Calculated properties

Formula & System & Theory & Remark & d_Ru-H (new bond, product state) [Å] \\
\hline
amorphous WO3 with 4.1 OH per nm² (a model of tungsten's native oxide), carrying the product of Ru(PhEt)(Et-chd) → Ru(PhEt)* + Et-chd & reaction Ru(PhEt)* + H2 → Ru(H2)* + PhEt, 1.46 nm² cell & r2SCAN+rVV10 & one patch of a glass that a learned potential made; the precursor's own reaction is doubtful & 1.68 \\
TiN(111), with a full layer of O in the places of the next N, and H on one O in three, carrying the product of O-H* + Ru(dmbd)(CO)3 → O-Ru(CO)3(dmbd·H)* & reaction Ru(CO)3(dmbd·H)* + H2 → RuH(CO)3* + dmbd·H2, supercell area of 0.93 nm² & r2SCAN+rVV10 & the reference surface relaxed to a lower form & 1.67 \\